| compound | symmetry | theory | result |
|---|---|---|---|
| lanthanum cobalt iron oxide La<sub>4</sub>Co<sub>3</sub>FeO<sub>12</sub> | P-1 | r2SCAN+U | bulk modulus 179 GPa |
| aluminum vanadium tungsten oxide AlVWO<sub>6</sub> | P-31c | r2SCAN+U | E<sub>hull</sub> 84 meV per atom; mass density 6.50 g/cm³ |
| HfTiCo₂Ir₂Ga₂ | P4̄m2 | r2SCAN | minimum cobalt–gallium bond distance d<sub>min</sub> 2.60 angstrom; minimum titanium–cobalt bond distance d<sub>min</sub> 2.60 angstrom; minimum iridium–gallium bond distance d<sub>min</sub> 2.61 angstrom; minimum titanium–iridium bond distance d<sub>min</sub> 2.61 angstrom; minimum hafnium–iridium bond distance d<sub>min</sub> 2.68 angstrom |
| yttrium cobalt rhodium boride YCo<sub>2</sub>RhB<sub>2</sub> | Cmmm | r2SCAN | average atomic basin volume of yttrium from Bader analysis 13.3 Å³; average atomic basin volume of cobalt from Bader analysis 11.5 Å³; average atomic basin volume of rhodium from Bader analysis 15.9 Å³; average atomic basin volume of boron from Bader analysis 8.5 Å³ |